Computed values

formula; space group; method; cell length a [Å]; unit-cell edge length c [Å]; ρ [g/cc]; mean nearest-neighbour distance [Å]; smallest first-neighbour distance of cobalt [Å]; distance from cobalt to the furthest atom in its first coordination sphere [Å]
CoAg2Cu; P-6m2; GGA-PBE; 2.758; 8.994; 9.476; 2.755; 2.756; 2.758